DFT results

Formula	Symmetry	System	Method	Remark	DOS near E$_F$ (about ±0.2 eV) [states/eV per atom]
tetragonal Pd$_3$Zn$_2$In	P4/mmm, tetragonal	-1.2% uniaxial deformation along [100]	r2SCAN-L	-	0.366
hexagonal Ti$_2$Sn	P6$_3$/mmc, hexagonal	-	vdW-DF-cx	doubtful: the average over energy may be far from the value at the Fermi level itself, and can even change the other way	0.632